formula; space group; system; functional; result
SrSnTe3; P63/mmc, hexagonal; -; DFT-PBE; formation energy from the elements -0.52 eV atom⁻¹
YGaInN3; P3m1; on the lattice of YScInN3; hybrid DFT (HSE06); theoretical minimum direct band gap 2.159 eV
ordered Sn1.5Si0.5C; P3m1, trigonal; pressurized to 3 GPa; DFT-PBE; volume 18.4 Å³/atom
W2MoS3Se3; -; 2D sheet, in-plane ε_xx = ε_yy = +1%; GFN1-xTB (tight binding); "strain energy 2.254 meV/atom; average in-plane stress (tensile positive) 1.149 N/m"